Computed values

When a N–C defect pair (N_O–C_O) in monoclinic zirconium(IV) oxide (P21/c) (charge +2, spin 1/2, on the O site with 3 Zr at a mean 2.09 Å and the O site with 3 Zr at a mean 2.09 Å, about C1 symmetry) is calculated with HSE, the total spin-up minus spin-down population of the C atoms is 0.38 electrons, the total spin-up minus spin-down population of the N atoms is 0.20 electrons, the total spin-up minus spin-down population of the O atoms is 0.14 electrons and the total spin-up minus spin-down population of the Zr atoms is 0.27 electrons.
When the aqueous reaction HF + H16Ge10O (SMILES [OH][Ge]12[GeH2][GeH]3[GeH2][GeH]([GeH2][GeH]([GeH2]3)[GeH2]1)[GeH2]2) → H17FGe10O (SMILES [OH][Ge]1([F])[GeH2][GeH]2[GeH2][GeH]([GeH3])[GeH2][GeH]([GeH2]2)[GeH2]1) (undissociated molecules at 1 mol/L in pure water, no explicit solvent) is calculated with ωB97M-V/C-PCM//B3LYP-D4 (remark: checked against only a few measurements), the Gibbs free energy change for the reaction at 25 °C is -5.6 kJ mol⁻¹.
When C replacing O in β-gallium sesquioxide (threefold (two tetrahedral Ga neighbors) O site, charge -1, 1 unpaired electron, no free-carrier scattering, 1e20 defects/cm³, averaged over directions) is calculated with r²SCAN + T-matrix and Boltzmann transport (remark: this method missed its lab check on dopants that give free carriers; the defect's scattering is probably a little low; leaves out scattering by the defect's spin or reorientation), the lattice thermal conductivity at 300 K with a boundary scattering length of 20 nm is 5.81 W/(m K), the lattice thermal conductivity at 300 K with a boundary scattering length of 100 nm is 9.53 W/(m K) and the lattice thermal conductivity at 300 K with a boundary scattering length of 1000 nm is 14.5 W/(m K).
We ran PBE0-D3(BJ)//ωB97X-D3(BJ) on the ligand redistribution TiHF3(g) + AlH3(g) → TiH2F2(g) + AlH2F(g) (remark: not checked against measurements) and found that its enthalpy of reaction at 298 K is 34.3 kJ mol⁻¹.
When an ordered monolayer of the sulfonic acid C18H38O3S (R-SO3H → RSO3* + ½ H2, R = octadecyl) on bare Rh(111) (3.22 molecules per nm², 1 per cell) is calculated with rev-vdW-DF2 (remark: not checked against measurements), the energy of reaction per attached molecule starting from the unfunctionalised substrate and the gas (negative if downhill) is -2.49 eV, the ΔE_rxn per unit area (vs uncoated surface + gas, negative if exothermic) is -8.0 eV/nm² and the work function of the surface without the monolayer is 5.46 eV.
We ran r²SCAN on r²SCAN+rVV10 geometries on a C atom (in a molecule with no bond to the surface; bonded to 3 H and Hf) of intact adsorbed Hf(MeCp)2Me(OMe) on amorphous SiO2 with 4.1 Si-CH3 per nm² (coverage 0.69 per nm²) (remark: one small patch, and a learned potential made the glass) and found that its C Bader charge (ground state) is -0.41 e.
We ran TASK on the V_GaH_2 complex near the Al2O3/GaN(0001) interface (0.8 Å into the GaN from interface 1, the Ga face, (0001), of GaN against Al2O3) (remark: one site in one model; includes a wider rearrangement of the stack; the same calculation in HSE06 missed its lab check) and found that its defect transition level (+5/+4) above E_V of GaN is 0.19 eV, its defect transition level (+4/+3) above E_V of GaN is 0.14 eV, its defect transition level (+3/0) above E_V of GaN is 0.33 eV and its defect transition level (+3/-1) above E_V of GaN is 0.36 eV.
We ran harmonic transition-state theory on r²SCAN+rVV10//rev-vdW-DF2 on the H-elimination step cyclo[CCH(O)CH2CH2CHCHCH2CH2]* → cyclo[CCH(O)CH2CH2CCHCH2CH2]* + H* on an Ir(100) slab (remark: the same calculation in rev-vdW-DF2 missed its lab check on barriers) and found that its log₁₀ of the forward rate constant k_f (s⁻¹) at 200 °C is 13.0, its log₁₀ of the forward rate constant k_f (s⁻¹) at 300 °C is 13.1, its log₁₀ of the forward rate constant k_f (s⁻¹) at 400 °C is 13.1 and its log10 k_b (s⁻¹ per site, unit coverages) at 300 °C is 6.5.
When Sn at the coincidence interface of Mo(110) with N-terminated TiN(111) (one solute atom per 0.98 nm², matched at 14:13 surface cells, rotated by 0.8°, TiN strained by 0.2% and -2.7%) is calculated with r²SCAN (remark: not checked against measurements; an idealized interface, with no sites tried inside the TiN; the fracture surfaces are metastable), the fracture-surface segregation energy of a solute from a substitutional site in bulk Mo to the TiN fracture surface, negative if bound is -2.80 eV.
When a C atom (in C2H3O2; bonded to 3 H and C) of reacted acetic acid (split into C2H3O2 (on Si) and H (on N)) on amorphous Si3N4 with 4.3 F and 4.3 NH per nm² (coverage 0.86 per nm²) is calculated with r²SCAN ΔSCF on r²SCAN+rVV10 geometries (remark: its lab check passed, but had no case like this; one small patch, and a learned potential made the glass; the surface is metastable, as it has a lower form; other products may be lower), the BE(C 1s) relative to E_vac of the surface prior to adsorption (single-line experimental calibration) is 290.67 eV.
We ran ωB97X-D3(BJ) on the transition state for gas-phase ligand exchange between IrH3F3 and AlH3 to give IrH4F2 and AlH2F (quartet path) and found that its Al-F distance (forming bond) is 1.76 Å and its Mayer's bond order for the nascent aluminum-fluorine bond is 0.76.
When gaseous BCl2(Me-amd) (name: dichloro(N,N'-dimethylacetamidinato)borane) is calculated with G0W0@ωB97X-D3(BJ)//ωB97X-D3(BJ) (remark: not checked against measurements), the binding energy of occupied level 23, counted from the highest, with levels of like energy grouped is 31.0 eV.
We ran PBEsol on rescaled r²SCAN geometries on N trapped at a vacancy of Ni in Ni3Al (Pm-3m) (remark: not checked against measurements; run without spin, though r2SCAN would give the crystal moments) and found that its base-10 logarithm of the number of vacancies per host atom needed to bind half of the nitrogen atoms at 100 °C is -6.3, its base-10 logarithm of the number of vacancies per host atom needed to bind half of the nitrogen atoms at 400 °C is -3.9 and its base-10 logarithm of the number of vacancies per host atom needed to bind half of the nitrogen atoms at 800 °C is -2.8.
When the gas-phase abstraction Ru(cymene)(chd) + CH3 → Ru(cyclo[CH2CHCHCHCHCH])(cymene) + CH4 (chd: 1,3-cyclohexadiene, cymene: p-cymene) is calculated with PW6B95-D3(BJ)//ωB97X-D3(BJ) (remark: the same calculation in ωB97M-V missed its lab check on activation energies), the enthalpy of the doublet transition state relative to the separated reactants at 298 K is 20.2 kJ mol⁻¹.
When a single zinc adatom on the clean (100) surface of germanium with a p(2×2) buckled-dimer reconstruction is calculated with GGA-PBEsol (remark: the same calculation in r2SCAN+rVV10 missed its lab check on barriers), the surface migration energy by the hopping mechanism, easiest direction is 0.364 eV and the hopping diffusion barrier along the second easiest direction is 0.628 eV.
We ran dielectric-dependent r²SCAN hybrid on r²SCAN geometries on S_Si at the 90° Shockley partial in elemental silicon (Fd-3m) (Burgers vector 1/6⟨112⟩, line along ⟨110⟩, glide plane (111), core structure: glide set, with the double-period reconstruction, one defect per 15.4 Å of line) (remark: the same calculation in r2SCAN missed its lab check) and found that its defect–dislocation binding energy at midgap E_F, q = 0 at the core and q = +1 in the bulk, positive for attraction is 1.32 eV.